Simulation summary

Compound & Case & Method & Result \\
\hline
first activated complex formed as HBr splits the gallium–antimony bond of GaCl2(H2O)-SbH2 (a cluster mimicking GaSb) in aqueous solution & 3 further explicit waters, etchant at 1 mol/L, its parts already together, a path on which the metal first binds the new group; at this point: Ga-Br forms and Ga-O breaks & B3LYP-D4/C-PCM & length of the Ga–Sb bond to the leaving group 2.627 Å; unsigned wavenumber of the imaginary mode 39 cm⁻¹; forming Ga–Br bond distance 3.068 Å; entering group–reaction centre–leaving group angle 83 deg \\
the second transition state in the aqueous cleavage of the Ga-Sb bond of Ga(OH)2(H2O)-SbH2 (a cluster model of GaSb) by HCl & 3 further explicit waters, etchant at 1 mol/L, its parts already together, a path on which the metal first binds the new group; at this point: 2 H transfers & B3LYP-D4/C-PCM & length of the Ga–Sb bond to the leaving group 2.638 Å; unsigned wavenumber of the imaginary mode 792 cm⁻¹ \\
first activated complex formed as HF splits the gallium–antimony bond of Ga(OH)2(H2O)-SbH2 (a cluster mimicking GaSb) in aqueous solution & 3 further explicit waters, etchant at 1 mol/L, a path on which the metal first binds the new group; at this point: Ga-F forms, Ga-O breaks and 3 H transfers & B3LYP-D4/C-PCM & length of the Ga–Sb bond to the leaving group 2.630 Å; unsigned wavenumber of the imaginary mode 86 cm⁻¹; forming Ga–F bond distance 2.269 Å; entering group–reaction centre–leaving group angle 89 deg \\